Calculated properties

HSE06 on r2SCAN geometries run on amorphous indium gallium zinc oxide with an atomic ratio of In:Ga:Zn = 3:2:1, Zn atom (neighbours O at 1.86, 1.89 and 1.97 Å; nearest metal In at 3.06 Å; 2.17 Å from the defect) at an O vacancy with one H 3.4 Å away (charge 0; as H on metal; the missing O was bonded to 2 In and 2 Ga; the metals nearest to the vacant site are Ga at 1.9 Å, In at 2.0 Å, Zn at 2.2 Å, Ga at 2.9 Å and Zn at 3.7 Å) (remark: not checked against measurements; a learned potential made the glass; the isotropic part lacks core polarization; this form is never the stable one in HSE06) finished: A_iso(⁶⁷Zn) = 27.1 MHz, ⁶⁷Zn hyperfine tensor eigenvalue closest to zero = 24.5 MHz, intermediate-magnitude ⁶⁷Zn A-tensor principal component = 25.5 MHz, ⁶⁷Zn HFC tensor principal value of greatest magnitude = 31.4 MHz
r2SCAN ΔSCF on r2SCAN+rVV10 geometries run on Si0.5Ge0.5(100) with Si–OH and Ge–H on every dimer, alternating sides along the dimer row, N atom (in C8H25N4Zr; bonded to 2 C and Zr; one of 3 alike) of reacted Zr(NMe2)4 (turned into C8H25N4Zr (with H from the slab, on O)), coverage 0.82 per nm² (remark: its lab check passed, but had no case like this; one random arrangement of the alloy; other products may be lower) finished: N 1s core ionization energy (relative to the vacuum level of the surface with no adsorbate, calibrated using one experimental peak) = 402.11 eV
CCSD(T)//ωB97X-D3(BJ) run on gas-phase dissociative ionization e⁻ + SnEtCl3 → SnEtCl2 + Cl⁺ + 2 e⁻ (remark: not checked against measurements) finished: thermochemical reaction threshold ΔE(0 K) = 16.67 eV
HSE06 (relaxed in HSE06) run on Cl_i defect in amorphous Ga-Zn oxide, cation ratio Ga:Zn = 1:1, Fermi level at the conduction band minimum, against ½Cl2 (remark: a learned potential made the glass; not checked against measurements) finished: standard deviation of the site-dependent formation energy for the charge state q = -1 = 0.51 eV
LAK on r2SCAN geometries run on a-Ga-Zn-O (cation ratio Ga:Zn = 2:1), H atom (neighbours Zn at 1.63 Å (which has 3 O), Ga at 1.76 Å (4 O); nearest O at 2.32 and 2.57 Å) at an O vacancy holding two H (charge +2; as one H on metal and a hydroxyl; the missing O was bonded to 2 Ga and 2 Zn; nearest metals Ga at 1.9 Å, Zn at 1.9 Å, Ga at 2.4 Å, Zn at 2.5 Å and Zn at 3.3 Å) (remark: such values missed their lab check, which had only other elements; a learned potential made the glass) finished: ²H C_Q = 0.078 MHz, ηQ = 0.25
TASK run on interstitial hydrogen near the interface between Si2N2O and Si(001), 4.5 Å into the amorphous Si2N2O from interface 2, bonded to 1 N at charge +1, bonded to 1 N at charge -1 (remark: one site in one model; one charge is only metastable; its rebonding leaves an atom further out short of a bond; the H stays a proton, with its electrons on the stack's own atoms; its depth differs with its charge; the same calculation in HSE06 missed its lab check) finished: thermodynamic charge-state transition energy (+1/-1) from the top of the silicon valence band = 1.48 eV, thermodynamic charge-state transition energy (0/-1) from the top of the silicon valence band = -0.97 eV
r2SCAN molecular dynamics run on Mo(110) without adsorbates, one impact of a neutral 25 eV He atom, incident along the normal, aimed at a point 0.1 Å from the highest Mo atom, on a line that passes 0.10 Å from Mo at the top and 1.47 Å from Mo 2.1 Å below the top, slab at 0 K (remark: one trajectory, not a mean) finished: kinetic energy of all atoms neither sputtered nor reflected at the end of the run (100 fs) = 1.22 eV, change in potential energy ΔU at the end of the trajectory, t = 100 fs = 2.35 eV, heat carried away to the surrounding material via damping during the entire 100 fs simulation = 0.02 eV
r2SCAN run on Cl diffusion along the (10-11)[1-210] symmetric tilt grain boundary in hcp Ru (remark: this method missed its lab check) finished: activation enthalpy of diffusion in the [1-210] direction, including any defect formation enthalpy = 2.53 eV, activation enthalpy of diffusion in the [10-1-2] direction, including any defect formation enthalpy = 3.72 eV, change in diffusion activation energy from bulk to boundary (direction of lowest activation energy) = -1.48 eV, activation energy of the triple product sδD_gb minus that of bulk diffusion (easiest direction) = -2.17 eV
r2SCAN run on α-aluminum oxide (R-3c), Pt at an interstitial site (Pt_i), net spin 1 μB at charge -1 and 0 μB at charge -2, in a metastable form at charge -1 (remark: one charge is never the lowest (negative U); such energies were too low in their lab check) finished: Eem^vert (e⁻ capture, initial q = -1) = 1.03 eV, vertical photoionization energy for electron emission from charge state -2 = 5.14 eV, vertical luminescence energy for valence-band hole capture, initial defect charge -2 = 2.01 eV, E_opt (vertical), hole photoionization to the valence band from charge -1 = 6.12 eV
PBEsol run on hafnia (Pca21), polar orthorhombic structure, axes b < c < a, in shear on (001) along [100], other stresses relaxed finished: shear force per unit deformed area at 8.3% shear strain = 6.19 GPa, shear force per unit deformed area at 8.8% shear strain = 5.44 GPa
r2SCAN run on hexagonal gallium nitride, S-Mg pair (S_N–Mg_Ga), in its lowest form at each charge (remark: not checked against measurements) finished: P_min (q = 0), lowest principal value of the elastic dipole tensor Pij (P > 0 for expansion) = 14.7 eV, second-largest principal component of the elastic dipole tensor for charge state 0 (positive if the defect expands the lattice) = 19.0 eV, maximum eigenvalue of the elastic dipole tensor Pij for q = 0 (positive = expansive) = 19.0 eV
HSE06 ΔSCF on r2SCAN+rVV10 geometries run on hydroxylated α-cristobalite SiO2(101) (single silanols, 4.9 OH/nm²), O atom (in F4HO2W; bonded to O and W) of the adsorbed product of the step O-WF5* + H2O2 → O-WF4(OOH)* + HF (earlier: WF6 binds at O-H and loses F as HF), coverage 0.61 per nm² (remark: not checked against measurements; the product may have lower forms; less sure, as electrons probably drifted into a level that the hole pulls down) finished: chemical shift ΔEb of the O 1s photoelectron line, referred to O attached to H and a second O in gas-phase H2O2 = -1.42 eV